Simulation summary

compound	symmetry	system	method	density of electronic states g(E) within roughly 0.2 eV on either side of the Fermi level [states/eV per atom]
AuAg	Pmma	(001) surface, 5.0 Å film	DFT (PBEsol)	0.249
trigonal V4Au2CN (10-10) surface	#164	7.6 Å slab	HSE06 hybrid DFT	0.471